[HSE] Sb2Te5 (space group C2/m): electronic permittivity = 15.1, refractive index = 3.88, birefringence = 1.635, reflectance below the gap = 0.349, electronic polarisability = 54.0 Å³ per formula unit
[r²SCAN] tantalum selenide (TaSe₄) (space group P4/mcc, tetragonal) (remark: has imaginary modes): most imaginary phonon frequency = -49 cm-1, highest phonon frequency = 226 cm-1
[r²SCAN] alpha-MnSe (space group Fm-3m): rms displacement along one axis at 0 K (Mn) = 0.053 Å, rms displacement along one axis at 0 K (Se) = 0.043 Å
[r2SCAN + SOC] ordered Ge₀.₂₅Si₀.₇₅ (space group P4̄m2, tetragonal), conduction electrons (remark: The undoped crystal's own electrons and holes change the coefficient by 10 μV/K or more up to 10¹⁸ per cm³ at 600 K and up to 10¹⁹ at 900 K, and the second set's often at heavier doping and lower temperature too. Those values hang on the gap, and on giving electrons and holes the same relaxation time. r2SCAN usually makes a gap too narrow. HSE06 gives these bands a gap of 0.89 eV): Seebeck coefficient at 600 K (doping 1e+18 per cm³) = -459 μV/K, Seebeck coefficient at 600 K (doping 1e+19 per cm³) = -320 μV/K, Seebeck coefficient at 600 K (doping 1e+20 per cm³) = -173 μV/K, Seebeck coefficient at 600 K (doping 1e+21 per cm³) = -73 μV/K